Calculated properties

| Formula | Symmetry | Case | Functional | Remark | Magnetic moment per atom [μB per atom] |
|---|---|---|---|---|---|
| trimanganese dinitride (Mn3N2) | R-3c | - | MS-B86bl | - | 1.6 |
| CoCu6 | R-3 | - | GGA-PBEsol | - | 0.2 |
| Hf2CoNi6 | C2/m | (001) surface, 11.9 Å film | r²SCAN | - | 0.3 |
| AgNiPt2 | R-3m | - | HSE | - | 0.4 |
| Al2Co2Ti | - | thin (100)-oriented layer, ~11 Å thick, outermost Al replaced by Ru | r²SCAN | - | 0.5 |
| Mn3FeNi2 | P4/mmm | (110) surface, 8.1 Å film | GGA-PBEsol | doubtful | 1.7 |
| Ru3Si2V | P4/mmm | (110) surface plane, slab thickness = 6.2 Å | HSE | - | 0.1 |
| clinopyroxene FeGe2NaO6 | - | - | WC | not the ground state | 0.5 |